DFT results

SiGe2N4 (space group P21/m) was studied in DFT-PBE, where its mixing energy relative to Ge3N4 and Si3N4 in the P63/m structure equals 9.066 meV/atom.